HSE predicts that Bi substituting for Ti (site 2 of 2) in TiAl3 (I4/mmm) (25% Bi) has a near-Fermi-level density of states (DOS, window half-width ≈ 0.4 eV) of 0.280 states/eV per atom.
r²SCAN gives CoCu2Al2 (No. 160) a near-Fermi-level density of states (DOS, window half-width ≈ 0.4 eV) of 0.450 states/eV per atom, a near-EF spin polarization of -29.69 % and a max. atomic spin moment ms of 1.611 μ_B.
r²SCAN predicts that hexagonal Ni3Sn has a near-Fermi-level density of states (DOS, window half-width ≈ 0.4 eV) of 0.802 states/eV per atom.
optPBE-vdW gives Li(Mg) (4-fold site) in Mg9Si5 (No. 176) (1/18 substitution) a near-Fermi-level density of states (DOS, window half-width ≈ 0.4 eV) of 0.220 states/eV per atom.
GFN1-xTB (tight binding) predicts that C(i)⁰ in Nb5S2 (No. 2) (periodic cell with 28 atoms) (remark: doubtful: it relaxed to a cell whose proportions differ from the given one's by over 8%) has a near-Fermi-level density of states (DOS, window half-width ≈ 0.4 eV) of 2.052 states/eV per atom.
GGA-PBEsol gives Pb4ZnCdSn2Te8 (I4/mmm) (remark: doubtful) a near-Fermi-level density of states (DOS, window half-width ≈ 0.4 eV) of 0.223 states/eV per atom.
r2SCAN+SOC predicts that Mo substituting for W in β-WB (Cmcm) (1 in 14) has a near-Fermi-level density of states (DOS, window half-width ≈ 0.4 eV) of 0.360 states/eV per atom.
DFT-LDA predicts that Al(i)⁰ in Ga3AlN2As2 (No. 8) (periodic cell with 32 atoms) has a near-Fermi-level density of states (DOS, window half-width ≈ 0.4 eV) of 0.140 states/eV per atom.
rVV10 gives Se(F) (site 5 of 6) in AuAs2F12 (No. 2) (1/24 substitution) a near-Fermi-level density of states (DOS, window half-width ≈ 0.4 eV) of 0.153 states/eV per atom.
GGA-PBEsol gives Si5C (No. 10) a near-Fermi-level density of states (DOS, window half-width ≈ 0.4 eV) of 0.137 states/eV per atom.
HSE gives beta1-Ni3Si a near-Fermi-level density of states (DOS, window half-width ≈ 0.4 eV) of 0.411 states/eV per atom.
r²SCAN gives V(Si)⁰ in B2 OsSi (periodic cell with 32 atoms) a near-Fermi-level density of states (DOS, window half-width ≈ 0.4 eV) of 0.341 states/eV per atom.
GGA-PBEsol gives Bi(Nb) in TaNbCN (No. 166) (1/8 substitution) a near-Fermi-level density of states (DOS, window half-width ≈ 0.4 eV) of 0.312 states/eV per atom.
SOGGA gives Hf4Pd (No. 139) a near-Fermi-level density of states (DOS, window half-width ≈ 0.4 eV) of 0.998 states/eV per atom.
DFT-LDA predicts that Na substituting for Sr in SrPt4Ga2Al (R-3m) (1 in 4) has a near-Fermi-level density of states (DOS, window half-width ≈ 0.4 eV) of 0.372 states/eV per atom.
AM05 predicts that Zn(Sn) in TiRuIrSn (No. 119) (1/8 substitution) has a near-Fermi-level density of states (DOS, window half-width ≈ 0.4 eV) of 0.402 states/eV per atom.